Computed values

When the first transition state encountered when aqueous F⁻ breaks the Ta-O bond of TaO(OH)2-OTaO(OH)2 (a cluster representing Ta2O5) (1 further explicit water, etchant at 1 mol/L, a path on which the metal first binds the new group; at this point: Ta-F forms) is calculated with B3LYP-D4/C-PCM, the internuclear distance of the scissile Ta–O bond to the leaving group is 1.896 angstrom, the magnitude of the imaginary wavenumber is 84 cm^-1, the d(Ta–F) of the forming bond is 3.119 angstrom and the angle between the forming bond and the leaving-group bond is 78 °.
When Na on Ca's site next to a vacancy of F in CaF2 (Fm-3m) (charge 0, atom: F with 1 Na at 2.28 Å and 3 Ca at 2.30 Å, 2.3 Å from the defect) is calculated with HSE06 ΔSCF on r²SCAN geometries (remark: such values missed their lab check, which had only other elements), the F 1s BE shift vs. pristine crystal is -0.42 eV.
When the ligand transfer F* + BBr3 → Br* + BFBr2, which hands Br to a top Zr atom (originally bonded to 5 F and 3 O) on fluorinated m-ZrO2(-111), F areal density 18.0 × 10¹⁴ cm⁻² (simulation cell with a 1.33 nm² cross-section parallel to the surface) is calculated with transition-state theory on RPBE//r²SCAN+rVV10 (remark: r2SCAN+rVV10 missed its lab check on barriers; a higher saddle may lie on the way; the starting site has a lower form; the surface is metastable, as it has a lower form; this method's largest rise lies between other states), the log10 r (r in s⁻¹ per free site) from the gas phase at 1 Torr, 150 °C is -17.3, the log10 r (r in s⁻¹ per free site) from the gas phase at 1 Torr, 250 °C is -13.8 and the log10 r (r in s⁻¹ per free site) from the gas phase at 1 Torr, 350 °C is -11.4.
We ran harmonic transition-state theory on rev-vdW-DF2 on the reaction Mo(PF3)6* → Mo(PF3)5* + PF3* on Si-terminated tetragonal MoSi2(112) precovered with 3.6 CH3 per nm² (1.65 nm² of surface per periodic cell) (remark: this method missed its lab check on clean surfaces' barriers; the barrier may be too high, as the path starts above the reactants' lowest state; only an estimate, as no saddle converged; may be too fast, as any rise to the separated fragments isn't counted) and found that its log10(k_f/s⁻¹) at 200 °C is -5.2, its log10(k_f/s⁻¹) at 300 °C is -1.8, its log10(k_f/s⁻¹) at 400 °C is 0.5 and its log10 γ (reaction probability per gas-phase collision with the surface, no blocking by the layer, 300 °C) is -15.2.
When one impact of a neutral 15 eV Ar atom on clean (100) surface of germanium with buckled dimers in a p(2×2) arrangement (impact along the surface normal, target point offset 0.1 Å from the highest Ge, initial lateral distances 0.10 Å to top Ge and 1.87 Å to subsurface Ge (1.6 Å deep), substrate temperature 0 K, depths referenced to the highest host atom, positive inward) is calculated with r²SCAN molecular dynamics (remark: the slab is thin for this impact; one trajectory, not a mean), the projectile depth position (t = 76.1 fs) is -2.04 angstrom.
When the band of the rock of CH3 bonded to C (mixed with the twist of CH2 bonded to C and Zn; the highest in wavenumber of 4 such; one mode per cell) at the reacting site before the step ZnEt* → Zn* + Et* (earlier: ZnEt2 dissociates at its bond to Et) on uncovered (0001) face of ruthenium (cell covering 1.0 square nanometres) is calculated with r²SCAN+rVV10 (remark: such values missed their lab check in r2SCAN+rVV10), the harmonic vibrational frequency is 1238 cm^-1 and the harmonic wavenumber ν̃ of the deuterated analogue (D instead of H) is 972 cm^-1.
When an intermediate complex in the ligand exchange SnCl2 + Ga(CH3)3 → Sn(CH3)Cl + Ga(CH3)2Cl in the gas phase (in the singlet state, with the new bonds and those yet to be cleaved) is calculated with ωB97X-D3(BJ), the Ga-Cl bond distance (bond that forms during the reaction) is 2.44 angstrom and the Ga-Cl MBO (bond formed on reaction) is 0.42.
When the reaction MoCp(CO)2(NO)* → Mo(cyclo[CCHCHCHCH])(CO)2(NO)* + H* on Mo(321) precovered with 10.8 H per nm² (1.67 nm² cell) is calculated with harmonic transition-state theory on RPBE//rev-vdW-DF2 (remark: an adsorbed state may be short-lived; may be too fast, as any rise to the separated fragments isn't counted), the log10(k_f/s⁻¹) at 200 °C is -4.7, the log10(k_f/s⁻¹) at 300 °C is -1.7 and the log10(k_f/s⁻¹) at 400 °C is 0.4.
When the gas-phase dissociative electron attachment e⁻ + MnCp(C2Me2)(CO) → Mn(C2Me2)(CO)⁻ + Cp (C2Me2: 2-butyne) is calculated with B2GP-PLYP-D3(BJ)//ωB97X-D3(BJ) (remark: not checked against measurements; a ground state's spin is unsure; spin-contaminated), the thermochemical threshold at 0 K is 2.73 eV.
When the band of the O-C stretch of CH3 bonded to O (the lower in wavenumber of 2 such; one mode per cell) at the reacting site after the step Hf-O-H* + Ti(OMe)4 → Hf-O-Ti(OMe)3* + MeOH (earlier: HfCl4 binds at O-H and loses Cl as HCl, then H2O replaces the grafted group's Cl with OH, releasing HCl (three times)) on OH-terminated α-cristobalite SiO2(101) with 4.9 single Si-OH groups per nm² (cell covering 1.6 square nanometres) is calculated with GGA-PBEsol (remark: not checked against measurements; the product may have lower forms), the infrared intensity per cell for polarization perpendicular to the surface is 27 km/mol.
We ran DD-PBE0 on HSE06 geometries on a nearest-neighbor Mg(In)–N(O) pair in bixbyite indium(III) oxide (charge +1, spin 1/2, on the In site with 6 O at a mean 2.19 Å, about C1 symmetry, nucleus: In with 5 O at 2.16 to 2.20 Å and 1 N at 2.27 Å, 2.27 Å from the atom with the most spin) and found that its ¹¹⁵In nuclear quadrupole coupling constant is 127 MHz and its Voronoi spin population of the atom is -0.001 electrons.
We ran r²SCAN+rVV10 on the band of the C-H stretch of CH bonded to two C and W (mixed with the C-H stretch of CH bonded to two C and two W; 2 modes per cell) at the reacting site after the step RuCp2 → Ru(C5H5)* + C5H5* on uncovered (110) face of tungsten (cell covering 1.1 square nanometres) (remark: such values missed their lab check in r2SCAN+rVV10; the product may have lower forms) and found that its position of the band's lowest-lying mode in the harmonic approximation is 3139 cm^-1 and its position of the band's highest-lying mode in the harmonic approximation is 3159 cm^-1.
We ran HSE on Sc on Al's site next to interstitial N in wurtzite AlN (P63mc) (charge +2, spin 1/2, about Cs symmetry, nucleus: Al with 4 N at 1.83 to 1.93 Å, 1.93 Å from the atom with the most spin, mean of 2 alike) and found that its quadrupole coupling constant C_Q(²⁷Al) is 19.3 MHz, its electric field gradient asymmetry parameter is 0.20, its Voronoi spin population of the atom is 0.029 electrons, its site-projected net spin of s character (PAW sphere) is 0.003 electrons, its N_p↑ − N_p↓ in the atom's PAW sphere is 0.015 electrons and its d-projected spin magnetization within the atom's PAW sphere is 0.007 electrons.
We ran optB86b-vdW on r²SCAN geometries on Sb diffusing by the vacancy mechanism in dititanium nitride (No. 136) (on the Ti sublattice, in a pair with one Ti vacancy) (remark: not checked against measurements; may not be converged with the cell's size; the host rearranges differently round the pair and the lone vacancy) and found that its impurity–vacancy binding energy (positive if attractive) is 2.40 eV.
When the band of the Si-F stretch of F bonded to Si (mixed with the antisymmetric Si-N stretch of NH bonded to two Si; motion of the slab's own bonds; 9 modes per cell) on β-Si3N4(0001) with 6.0 F and 6.0 NH per nm² (cell covering 1.5 square nanometres) is calculated with rev-vdW-DF2 (remark: such values missed their lab check in r2SCAN+rVV10), the harmonic vibrational frequency (intensity-weighted average) is 846 cm^-1.
We ran GGA-PBEsol on Ge randomly substituted for Cu in copper (No. 225) (concentration of 5.8 per 100 host sites) and found that its typical nearest-neighbour Ge–Ge separation is 3.33 angstrom, its typical shortest Ge–Cu distance for each Ge atom is 2.51 angstrom and its typical nearest-neighbour Cu–Cu separation is 2.51 angstrom.